Calculated properties

Q: What does ωB97M-V/C-PCM//B3LYP-D4 give for the aqueous cleavage of the Si-O bond of SiF-O at a corner of the cube Si8O12, whose other corners bear H (a cluster model of SiO2) by water (helped by H3PO4) (associative pathway, 3 additional explicit waters, etchant concentration 1 mol/L) (remark: this method missed its lab check)?
A: The Gibbs free energy barrier at 25 °C (largest rise from the reactants or any preceding minimum) is 86.3 kJ/mol and the log10 of the Eyring rate constant per bond (s⁻¹) at 25 °C and 1 M etchant is -2.3.

Q: What does LC-ωPBE-D3(BJ)/SMD//B3LYP-D4 give for the wet-etch scission of the Si-O linkage of the low-k or silane-monolayer model cluster Si(C(CH$_3$)$_3$)(OH)$_2$-OSiH$_3$ by HF (associative pathway, 3 additional explicit waters, etchant concentration 1 mol/L) (remark: this method missed its lab check)?
A: The Gibbs free energy barrier at 25 °C (largest rise from the reactants or any preceding minimum) is 82.4 kJ/mol and the log10 of the Eyring rate constant per bond (s⁻¹) at 25 °C and 1 M etchant is -1.6.

Q: What does ωB97M-V/C-PCM//B3LYP-D4 give for the Si–Ge bond oxidation reaction between Si(GeH$_3$)$_3$-GeH$_3$ (cluster representation of SiGe) and the aqueous H$_2$O$_2$/HF system (3 additional explicit water molecules, 1 M preassociated etchant, single-step oxidation) (remark: this method missed its lab check; ωB97M-V's barriers for Ge and SiGe are far above those from measured etch rates)?
A: The Gibbs free energy barrier at 25 °C (largest rise from the reactants or any preceding minimum) is 156.3 kJ/mol and the lg(k/s⁻¹) per bond from Eyring theory at 25 °C and c(preassociated etchant) = 1 mol/L is -14.6.

Task: estimate the r2SCAN-D4/SMD//B3LYP-D4 result for the breaking of the Si–F bond in Si(OH)$_3$-F by aqueous OH⁻ (associative pathway, 6 additional explicit waters, etchant concentration 1 mol/L) (remark: this method missed its lab check).
Answer: Gibbs free energy barrier at 25 °C (largest rise from the reactants or any preceding minimum) 54.1 kJ/mol and log10 of the Eyring rate constant per bond (s⁻¹) at 25 °C and 1 M etchant 3.3

Q: What does r2SCAN-D4/SMD//B3LYP-D4 give for the hydrolytic cleavage in water of the silicon–fluorine bond on a halogen-etched silicon surface modeled as a Si(SiH$_3$)$_3$–F cluster (in neat water with 4 additional explicit waters, associative route) (remark: this method missed its lab check)?
A: The Gibbs free energy barrier at 25 °C (largest rise from the reactants or any preceding minimum) is 67.6 kJ/mol and the log10 of the reaction rate per bond in 1/s from the Eyring equation for pure water at 25 °C is 1.0.

Task: estimate the ωB97M-V/C-PCM//B3LYP-D4 result for the HF$_2$⁻-mediated cleavage of the Si–N bond in the Si-rich SiN_x cluster Si(SiH$_3$)$_2$(NH$_2$)–NHSiH$_3$ in aqueous solution (associative pathway, 3 additional explicit waters, etchant concentration 1 mol/L) (remark: this method missed its lab check; probably overstates the barrier, as another protonated group would leave first; ωB97M-V's Si-N barriers are far below those from measured etch rates).
Answer: Gibbs free energy barrier at 25 °C (largest rise from the reactants or any preceding minimum) 45.9 kJ/mol and log10 of the Eyring rate constant per bond (s⁻¹) at 25 °C and 1 M etchant 4.8

Task: estimate the PBE0-D3(BJ)/SMD//B3LYP-D4 result for the aqueous oxidation of the Si-As bond of SiF3-AsH2 (a cluster model of arsenic-doped silicon) by peracetic acid (explicit solvation by 3 extra waters, 1 molar etchant, oxidation in more than one elementary step) (remark: this method missed its lab check).
Answer: Gibbs free energy barrier at 25 °C (largest rise from the reactants or any preceding minimum) 50.7 kJ/mol and log10 of the Eyring rate constant per bond (s⁻¹) at 25 °C and 1 M etchant 3.9

Task: estimate the PBE0-D3(BJ)/SMD//B3LYP-D4 result for the rupture of the silicon–silicon bond in a SiHF$_2$-SiH$_3$ cluster representing silicon by HF together with H$_3$O⁺ in aqueous medium (1 M pre-complexed etchant, +3 explicit H2O, associative route) (remark: this method missed its lab check).
Answer: Gibbs free energy barrier at 25 °C (largest rise from the reactants or any preceding minimum) 115.4 kJ/mol and lg(k/s⁻¹) per bond from Eyring theory at 25 °C and c(preassociated etchant) = 1 mol/L -7.4

Q: What does LC-ωPBE-D3(BJ)/SMD//B3LYP-D4 give for the aqueous cleavage of the Zr-O bond of Zr(OH)3-OZr(OH)3 (a cluster model of ZrO2) by HO2⁻ (keeping its O-O bond) (3 further explicit waters, etchant at 1 mol/L, a second alternative to the lowest path found, a path on which the metal first binds the new group) (remark: this method missed its lab check; the metal has fewer neighbors than in many solids, so may react far more easily than its film; the metal may hold too few waters; ωB97M-V's barriers on metals are below measured ones; forms with a further bridge, which can be much lower, were left out)?
A: The Gibbs free energy barrier at 25 °C (largest rise from the reactants or any preceding minimum) is 40.7 kJ/mol.

Task: estimate the LC-ωPBE-D3(BJ)/SMD//B3LYP-D4 result for the aqueous oxidation of the Si-Si bond of SiF3-Si(SiH3)2GeH3 (a cluster model of SiGe) by H2O2 (3 further explicit waters, etchant at 1 mol/L, multistep oxidation) (remark: this method missed its lab check).
Answer: Gibbs free energy barrier at 25 °C (largest rise from the reactants or any preceding minimum) 75.8 kJ/mol and log10 of the Eyring rate constant per bond (s⁻¹) at 25 °C and 1 M etchant -0.5

Task: estimate the PBE0-D3(BJ)/SMD//B3LYP-D4 result for aqueous-phase scission of the tantalum–oxygen bond in TaO(OH)$_2$-OTaO(OH)$_2$ (a molecular model for Ta$_2$O$_5$) by the HF$_2$⁻ ion (no additional explicit waters, 1 M etchant, path with the incoming group binding the metal first) (remark: this method missed its lab check; rough, as its top isn't a saddle; the metal has fewer neighbors than in many solids, so may react far more easily than its film; the metal may hold too few waters; with so few waters the barrier may be far off; ωB97M-V's barriers on metals are below measured ones; forms with a further bridge, which can be much lower, were left out).
Answer: Gibbs free energy barrier at 25 °C (largest rise from the reactants or any preceding minimum) 44.1 kJ/mol and log10 of the Eyring rate constant per bond (s⁻¹) at 25 °C and 1 M etchant 5.1

Q: What does DLPNO-CCSD(T)/CBS//B3LYP-D4 plus ωB97M-V/SMD solvation give for Si–O scission in Si(OH)$_3$-OH by H$_3$PO$_4$(aq) (associative pathway, 2 additional explicit waters, etchant concentration 1 mol/L) (remark: this method missed its lab check)?
A: The Gibbs free energy barrier at 25 °C (largest rise from the reactants or any preceding minimum) is 61.4 kJ/mol and the log10 of the Eyring rate constant per bond (s⁻¹) at 25 °C and 1 M etchant is 2.0.